Computed values

Task: estimate the GGA-PBEsol result for antiperovskite La3AlN in Pm-3m.
Answer: density of states within about 0.4 eV of the Fermi level 0.585 states/eV per atom, shear modulus (Hill average) 45.34 GPa, Young's modulus (Hill average) 112.3 GPa, elastic constant C11 145.9 GPa, elastic constant C12 34.37 GPa and elastic constant C44 39.47 GPa